According to vdW-DF-C09, CoNiGeSi3 [R3m, no. 160] (uniaxially strained by -0.8% along [0001]) has a N(E) within ~0.2 eV of EF of 0.193 states/eV per atom, a strain energy of 0.562 meV/atom and a longitudinal stress in uniaxial tension (+) or compression (−) of -1.605 GPa.
According to SCAN+rVV10, indium aluminum gallium selenide (In2AlGaSe4) [I-42m, no. 121] has an atomic volume of 25.3 Å^3/atom.
At the DFT (LDA) level, Si5CGe4 [R3m, no. 160] (remark: doubtful: it includes the strain energy of another functional's geometry) shows a formation energy of 0.23 eV per atom.
According to DFT-r2SCAN, CdAl2SeTe3 [P1, no. 1] (at the lattice parameters of ZnAl2SeTe3) has a lowest q = 0 optical phonon frequency ν_opt (minus sign if imaginary) of 53.70 cm^-1.
At the DFT-PBEsol level, Ca4Se3Te [I4/mmm, no. 139] shows a Debye temperature from elastic constants of 307.7 K.
According to r2SCAN+D3(BJ), Ti2IClBr4 [Pm, no. 6] (at the lattice parameters of Zr2IClBr4) has a lowest q = 0 optical phonon frequency ν_opt (minus sign if imaginary) of 31.45 cm^-1.
At the PBEsol+DMFT level, TiW3CN3 [Amm2, no. 38] shows a maximum PM-phase persistent d-shell moment of 0.039 μB, a largest instantaneous d-shell moment m_inst of 1.457 μB and an effective mass enhancement of 1.013.
According to DD-r2SCANH, cadmium zinc telluride (CdZnTe2) [R3m, no. 160] (+6.75% [1-100]/[0001] shear strain) has a computed band gap of 1.68 eV.
According to EV93, CsICl6 [R-3m, no. 166] has an average high-frequency dielectric constant of 3.454, a mean long-wavelength refractive index of 1.858 and a refractive index difference ne − no of 0.106.
According to DFT-PBEsol, strontium zinc cadmium fluoride (SrZnCdF6) [P312, no. 149] (remark: doubtful) has a directionally averaged hole effective mass (harmonic mean) of 4.384 m_0.
According to DFT-HSE06, TiAg2Al3 intermetallic [Pm, no. 6] (at the lattice parameters of TiCu2Al3) has a computed band gap of 0.00 eV.
At the DFT (LDA) level, AlSiCN [P3m1] (at 4 GPa) shows an atomic volume of 10.1 Å^3/atom.